crystal & symmetry & functional & result \\
\hline
CsTaN2 & I-42d & the study of doping limits (r2SCAN, against HSE06's band edges) & n-type doping limit below the conduction-band bottom 0.15 eV \\
Si$_{2}$BP & I-42d, No. 122 & the study of doping limits (r2SCAN, against HSE06's band edges) & n-type doping limit below the conduction-band bottom -0.83 eV; p-type doping limit above the valence-band top 0.12 eV; higher doping limit 0.12 eV \\
YAsTe & Pnma, No. 62 & the study of doping limits (r2SCAN, against HSE06's band edges) & n-type doping limit below the conduction-band bottom -0.358 eV; p-type doping limit above the valence-band top -0.46 eV \\
yttrium aluminium monoclinic (YAM) & - & the study of doping limits (r2SCAN+rVV10, against HSE06's band edges) & n-type doping limit below the conduction-band bottom 0.67 eV; p-type doping limit above the valence-band top 1.28 eV \\